Computed values

Calculations on the gas-phase dissociation Ru(allyl)(CO) → Ru(allyl) + CO with ωB97M-V//ωB97X-D3(BJ) (remark: not checked against measurements) yield a bond strength (BDE, 0 K) of 1.97 eV.
With CCSD(T)//ωB97X-D3(BJ), we obtain for the dissociation of SOI<sub>2</sub> into SOI and I in the gas phase (remark: not checked against measurements) a bond strength (BDE, 0 K) of 1.00 eV.
Calculations on the gas-phase dissociation TiClBr3 → TiBr3 + Cl with ωB97M-V//ωB97X-D3(BJ) (remark: not checked against measurements; unsure, as CCSD(T) disagrees) yield a bond strength (BDE, 0 K) of 3.60 eV.
With PBE0-D3(BJ)//ωB97X-D3(BJ), we obtain for the gas-phase dissociation CH2SH → CH2 + SH (parent molecule: sulfanylmethyl radical) (remark: not checked against measurements) a bond strength (BDE, 0 K) of 3.87 eV.
With B2GP-PLYP-D3(BJ)//ωB97X-D3(BJ), we obtain for the loss of one Sb atom from Sb(OH) to give OH in the gas phase (remark: not checked against measurements) a bond strength (BDE, 0 K) of 3.03 eV.
With ωB97M-V//ωB97X-D3(BJ), we obtain for the gas-phase dissociation NEt2 → CH3CHNCH2CH3 + H (parent molecule: diethylaminyl radical) (remark: not checked against measurements) a bond strength (BDE, 0 K) of 1.27 eV.
Calculations on the gas-phase monomerization of [TaF<sub>5</sub>]2 with PBE0-D3(BJ)//ωB97X-D3(BJ) (remark: not checked against measurements) yield a bond strength (BDE, 0 K) of 0.98 eV.
Calculations on the dissociation of SiHFI<sub>2</sub> into SiHI<sub>2</sub> and F in the gas phase with PBE0-D3(BJ)//ωB97X-D3(BJ) (remark: not checked against measurements) yield a bond strength (BDE, 0 K) of 6.04 eV.
Calculations on the gas-phase dissociation Mo(EtCp)H2 → MoH2 + EtCp with ωB97M-V//ωB97X-D3(BJ) (remark: not checked against measurements) yield a bond strength (BDE, 0 K) of 3.50 eV.
Calculations on the dissociation of WFCl<sub>2</sub> into WCl<sub>2</sub> and F in the gas phase with PBE0-D3(BJ)//ωB97X-D3(BJ) (remark: not checked against measurements; a ground state's spin is unsure) yield a bond strength (BDE, 0 K) of 5.62 eV.
With PBE0-D3(BJ)//ωB97X-D3(BJ), we obtain for the gas-phase dissociation InMe3(PH3) → InMe3 + PH3 (remark: not checked against measurements) a bond strength (BDE, 0 K) of 0.33 eV.
Calculations on the gas-phase dissociation GaOI → GaO + I with PBE0-D3(BJ)//ωB97X-D3(BJ) (remark: not checked against measurements) yield a bond strength (BDE, 0 K) of 2.53 eV.
Calculations on the gas-phase dissociation SiH(OMe)3 → Si(OMe)3 + H with CCSD(T)//ωB97X-D3(BJ) (remark: not checked against measurements) yield a bond strength (BDE, 0 K) of 4.15 eV.
Calculations on the gas-phase dissociation GeCl3(acac) → GeCl3 + acac (acac: acetylacetonato) with ωB97M-V//ωB97X-D3(BJ) (remark: not checked against measurements) yield a bond strength (BDE, 0 K) of 2.97 eV.
With ωB97M-V//ωB97X-D3(BJ), we obtain for the gas-phase dissociation SiH3(NHtBu) → SiH2(NHtBu) + H (remark: not checked against measurements) a bond strength (BDE, 0 K) of 3.85 eV.
With PBE0-D3(BJ)//ωB97X-D3(BJ), we obtain for the gas-phase dissociation MoMeCl3 → MoCl3 + CH3 (remark: not checked against measurements) a bond strength (BDE, 0 K) of 2.26 eV.
With PBE0-D3(BJ)//ωB97X-D3(BJ), we obtain for the gas-phase dissociation SiH2(OMe)2 → SiH2(OMe) + OCH3 (remark: not checked against measurements) a bond strength (BDE, 0 K) of 4.72 eV.
With r2SCAN-D4//ωB97X-D3(BJ), we obtain for the gas-phase dissociation CuH(vtms) → CuH + SiMe3(vinyl) (vtms: vinyltrimethylsilane) (remark: not checked against measurements) a bond strength (BDE, 0 K) of 1.54 eV.
Calculations on the gas-phase dissociation In(SiMe3)Cl2 → In(SiMe3)Cl + Cl with PBE0-D3(BJ)//ωB97X-D3(BJ) (remark: not checked against measurements) yield a bond strength (BDE, 0 K) of 3.90 eV.
With B2GP-PLYP-D3(BJ)//ωB97X-D3(BJ), we obtain for the dissociation of GeBr<sub>2</sub>I<sub>2</sub> into GeBr<sub>2</sub>I and I in the gas phase (remark: not checked against measurements) a bond strength (BDE, 0 K) of 2.41 eV.
With PBE0-D3(BJ)//ωB97X-D3(BJ), we obtain for the dissociation of TaClBr<sub>4</sub> into TaBr<sub>4</sub> and Cl in the gas phase (remark: not checked against measurements) a bond strength (BDE, 0 K) of 3.54 eV.
With PBE0-D3(BJ)//ωB97X-D3(BJ), we obtain for the dissociation of TiCl<sub>2</sub>Br into TiCl<sub>2</sub> and Br in the gas phase (remark: not checked against measurements) a bond strength (BDE, 0 K) of 3.81 eV.
Calculations on the gas-phase dissociation SiH(CF3) → SiH + CF3 with CCSD(T)//ωB97X-D3(BJ) (remark: not checked against measurements) yield a bond strength (BDE, 0 K) of 3.04 eV.
Calculations on the dissociation of SiClBrI<sub>2</sub> into SiClI<sub>2</sub> and Br in the gas phase with r2SCAN-D4//ωB97X-D3(BJ) (remark: not checked against measurements) yield a bond strength (BDE, 0 K) of 3.57 eV.